Formula  Symmetry  Case  Method  Remark  Result
ordered Ti0.5Zr0.5N  R-3m, no. 166  point defect P_N, substitution level 1/14  GGA-PBE  -  average DOS within approximately ±0.4 eV of the Fermi level 0.426 states/eV per atom
Bi6TeSe5  P3m1, no. 156  -  PBE+D3(BJ)  -  cell parameter a 4.254 Å; cell length c 22.76 Å
(11-20) TiRh surface  R-3m, no. 166  film thickness 8.8 Å  vdW-DF-cx  doubtful: it includes the strain energy of another functional's geometry  surface energy 2.20 J/m^2
AlNbO4 (aluminum niobate)  I-4m2, no. 119  point defect Nb_Al×, 30-atom cell, μi = μi(pure element)  AM05  doubtful: it includes the strain energy of another functional's geometry  formation enthalpy 1.18 eV
Sc2AlN3  P-3m1  -  GGA-PBE  -  calculated energy gap 0.43 eV
HfMoN2O2  C2/m, no. 12  -  GGA-PBEsol  -  hole conductivity effective mass (directional harmonic mean) 1.802 m0
ordered W0.75Mo0.25S2  P-6m2, no. 187  point defect Ta_W (site 1 of 2), with 16.7% tantalum  r2SCAN+D3(BJ)  -  cell parameter a 3.188 Å; cell length c 24.67 Å; mean distance between the dopant and its 6 nearest neighbours 2.437 Å; relative change in volume per atom 0.870 %
CaHgF4  Cmmm  -  PBE+D3  -  atomic volume 16.9 Å³ per atom
ZrTaC2  R-3m, no. 166  point defect N_i×, 28-atom cell, μi = μi(pure element)  MACE-MPA-0 (machine-learned potential)  -  formation enthalpy 2.58 eV
Au2Bi  Fd-3m, no. 227  point defect Bi_Au×, Bi-rich case, periodic cell with 24 atoms  r²SCAN  doubtful  formation enthalpy 1.48 eV
(110) Nb2VCN2 surface  I4/mmm, no. 139  film thickness 4.3 Å  GGA-PBEsol  -  surface energy 1.41 J/m^2
NbMoSe4  Pmma  -  SevenNet-l3i5 (machine-learned potential)  doubtful: it includes the strain energy of another functional's geometry  ΔEf -0.73 eV atom⁻¹
Hf4Zr2C5N  Pm, no. 6  -  r²SCAN  doubtful: it includes the strain energy of another functional's geometry  energy relative to the composition-weighted average of Hf2ZrN3 and Hf2ZrC3 in their P2/m forms -46.50 meV atom⁻¹
Ga4Al2N5P  P3m1, no. 156  point defect O_N (site 5 of 5), with 5% oxygen  GGA-PBE  -  average DOS within approximately ±0.4 eV of the Fermi level 0.081 states/eV per atom
(11-20) RbCd4As3 surface  R-3m, no. 166  film thickness 11.2 Å  GGA-PBE  doubtful: it includes the strain energy of another functional's geometry  surface energy 0.40 J/m^2
B4N2AsP  R3m, no. 160  -  DFT-LDA  -  calculated energy gap 0.00 eV
Ge6SiC  P3m1, no. 156  point defect B_Ge (site 3 of 6), substitution level 1/24  rev-vdW-DF2  -  average DOS within approximately ±0.4 eV of the Fermi level 0.104 states/eV per atom
(110) Ru2ZnGe surface  P4/mmm, no. 123  film thickness 8.4 Å  r²SCAN  -  WF 4.70 eV
Au3NbSe2S2  Cmm2, no. 35  -  GGA-PBE  -  atomic volume 27.6 Å³ per atom
(110) IrCoAl2 surface  Fm-3m, no. 225  film thickness 4.1 Å  DFT-LDA  -  WF 4.97 eV
(100) FeTeSe surface  Pmn2_1, no. 31  film thickness 5.6 Å  MS2  doubtful  WF 5.09 eV
ordered Ba0.2Sr0.8O  Immm, no. 71  -  MACE-MPA-0+D3(BJ) (machine-learned potential)  without LO-TO splitting  highest phonon wavenumber at q = 0 (without LO–TO splitting) 426 1/cm
ordered In0.5Ga0.5P0.5Sb0.5  P3m1, no. 156  -  revPBE+D3(BJ)  -  calculated energy gap 0.00 eV
ordered Hf0.25Zr0.5Ti0.25O2  I-42m, no. 121  -  HSE  -  calculated width of the largest electronic gap close to EF 5.109 eV; calculated highest occupied to lowest unoccupied eigenvalue gap 5.109 eV